With r2SCAN, we obtain for NiP₃ on GaN(0001̄) an interface energy of 1.75 J/m2. With r2SCAN, we obtain for TiPdGe on Ge(110) an interface energy of 0.94 J/m2. Calculations on NiAs on ZnO(0001) with r2SCAN yield an interface energy of 1.30 J/m2. With r2SCAN, we obtain for YRh2 on InGaP2(001) an interface energy of -0.55 J/m2. With r2SCAN, we obtain for HfSi on Si(001), with segregated Y an interface energy of 1.27 J/m2. With r2SCAN, we obtain for Ni₂P on Si(110) an interface energy of 0.15 J/m2. Calculations on YS on c-BN(110) with r2SCAN yield an interface energy of 2.58 J/m2. With r2SCAN, we obtain for ErSi on Si(110), with interfacial B an interface energy of 1.02 J/m2. With r2SCAN, we obtain for PtSn on ZnO(101̄0) an interface energy of 1.18 J/m2. With r2SCAN, we obtain for ReSi on ZnO(0001̄) an interface energy of -1.26 J/m2. Calculations on YAu on ZnO(10-10) with r2SCAN yield an interface energy of -3.77 J/m2. With r2SCAN, we obtain for YB₂ on 4H-SiC(0001̄) an interface energy of 1.74 J/m2. Calculations on GdSi on GaAs(110) with r2SCAN yield an interface energy of -0.65 J/m2. With r2SCAN, we obtain for Zr₂Ga on GaAs(001) an interface energy of -0.13 J/m2. Calculations on La on AlGaSb₂(110) with r2SCAN yield an interface energy of -2.99 J/m2. With r2SCAN, we obtain for YSe on SiGe(001) an interface energy of 0.21 J/m2. With r2SCAN, we obtain for Au on ZnTe(110) an interface energy of 0.69 J/m2. Calculations on Lu₃Si₅ on c-BN(110) with r2SCAN yield an interface energy of 2.81 J/m2. Calculations on Rh₂Si on SiGe(110) with r2SCAN yield an interface energy of 0.40 J/m2. Calculations on TiGe₂ on ZnO(0001̄) with r2SCAN yield an interface energy of -0.59 J/m2. Calculations on Cu on Ga₂AsP(110) with r2SCAN yield an interface energy of 1.10 J/m2. With r2SCAN, we obtain for NbO on GaAs(001) an interface energy of 0.02 J/m2. With r2SCAN, we obtain for Au₂Bi on diamond(001) an interface energy of 4.73 J/m2. Calculations on HfSi on c-BN(001) with r2SCAN yield an interface energy of 2.49 J/m2.